Computed values

polar orthorhombic (Pca21) HfO2 with Ce on 6.25% of the cation sites, (111) film at -2% biaxial strain, one quasi-random Hf30Ce2O64 cell, uniform polarization reversal with oxygen crossing the cation planes, through Pbcm by DFT (LDA) (remark: the same calculation in r2SCAN+rVV10 missed its lab check; real films switch at far lower fields) -> intrinsic Ec from the steepest slope of the path (forward) 19.9 MV/cm, intrinsic coercive field from the maximum slope of the switching path, backward 18.5 MV/cm
polar orthorhombic (Pca21) ZrO2 with uncompensated vacancies on 1.56% of the O sites, stress-free, Zr32O63 cell, uniform polarization reversal with oxygen crossing the cation planes, through Pbcm by DFT (r2SCAN) (remark: the same calculation in r2SCAN+rVV10 missed its lab check; real films switch at far lower fields) -> intrinsic Ec from the steepest slope of the path (forward) 14.1 MV/cm, intrinsic coercive field from the maximum slope of the switching path, backward 14.2 MV/cm
polar orthorhombic (Pca21) ZrO2 with Sn on 18.8% of the cation sites, stress-free, one quasi-random Zr26Sn6O64 cell, uniform polarization reversal through the tetragonal structure by DFT (r2SCAN) (remark: the same calculation in r2SCAN+rVV10 missed its lab check; real films switch at far lower fields) -> intrinsic Ec from the steepest slope of the path (forward) 11.3 MV/cm, intrinsic coercive field from the maximum slope of the switching path, backward 12.2 MV/cm
wurtzite GaN with Mg on 12.5% of the cation sites and Hf on 12.5% of the cation sites, stress-free, one quasi-random Ga36Mg6Hf6N48 cell, uniform polarization reversal through the layered hexagonal structure by DFT-PBEsol (remark: the same calculation in r2SCAN+rVV10 missed its lab check; real films switch at far lower fields) -> intrinsic Ec from the steepest slope of the path (forward) 23.0 MV/cm, intrinsic coercive field from the maximum slope of the switching path, backward 24.3 MV/cm
GaN (wurtzite), Sr content 8.33% and Ti content 8.33% of cation sites, stress-free, one quasi-random Ga40Sr4Ti4N48 cell, uniform polarization reversal through the layered hexagonal structure by DFT (r2SCAN) (remark: the same calculation in r2SCAN+rVV10 missed its lab check; real films switch at far lower fields) -> intrinsic Ec from the steepest slope of the path (forward) 37.0 MV/cm, intrinsic coercive field from the maximum slope of the switching path, backward 37.1 MV/cm
polar orthorhombic (Pca21) HfO2 with Ca on 3.12% of the cation sites and compensating vacancies on 1.56% of the O sites, (001) film at +3% biaxial strain, one quasi-random Hf31CaO63 cell, uniform polarization reversal with oxygen crossing the cation planes, through Pbcm by DFT-PBEsol (remark: the same calculation in r2SCAN+rVV10 missed its lab check; real films switch at far lower fields) -> intrinsic Ec from the steepest slope of the path (forward) 17.2 MV/cm, intrinsic coercive field from the maximum slope of the switching path, backward 17.0 MV/cm
polar orthorhombic (Pca21) ZrO2 with La on 12.5% of the cation sites and Nb on 12.5% of the cation sites, stress-free, one quasi-random Zr24La4Nb4O64 cell, uniform polarization reversal through the tetragonal structure by DFT-PBEsol (remark: the same calculation in r2SCAN+rVV10 missed its lab check; the polar phase is strongly distorted; real films switch at far lower fields) -> intrinsic Ec from the steepest slope of the path (forward) 5.3 MV/cm, intrinsic coercive field from the maximum slope of the switching path, backward 5.8 MV/cm
wurtzite AlN with Y on 16.7% of the cation sites, (0001) film at +1% biaxial strain, one quasi-random Al40Y8N48 cell, uniform polarization reversal through the layered hexagonal structure by r2SCAN+rVV10 (remark: this method missed its lab check; real films switch at far lower fields) -> intrinsic Ec from the steepest slope of the path (forward) 29.4 MV/cm, intrinsic coercive field from the maximum slope of the switching path, backward 29.0 MV/cm